Simulation summary

LDA gives MgHgZnSe3 (magnesium mercury zinc selenide) (space group P3m1, trigonal) (biaxially strained by -3% in the (11-20) plane) (remark: doubtful: the gap is so narrow that the bands may be crossed or inverted) a theoretical band gap of 0.13 eV.

When InSe (R3m) is measured, the band gap is 1.32 eV (rhombohedral, indirect). r2SCANh predicts that γ-InSe (space group R3m, rhombohedral) has a theoretical band gap of 1.25 eV.

AM05+SOC predicts that MgCdSi2Sb2As2 (space group C2, monoclinic) has a theoretical band gap of 0.42 eV.

r2SCAN-L gives CdInAsS (space group R3m, rhombohedral) (uniaxially strained by +1.5% along [0001], zero transverse strain) a theoretical band gap of 0.24 eV.

HSE06 gives the Mo-Rh-Zn compound MoRh3Zn2 (space group P4/mmm, tetragonal) a theoretical band gap of 0.00 eV.

r2SCAN+SOC predicts that CuAl5 (space group Pmmm) has a theoretical band gap of 0.00 eV.

HISS gives Pb2CdSnTe4 (space group R3m) a theoretical band gap of 0.70 eV.

r²SCAN gives MgCu2GeSe4 (space group I-42m, tetragonal) (uniaxially strained by -3% along [001]) a theoretical band gap of 0.53 eV.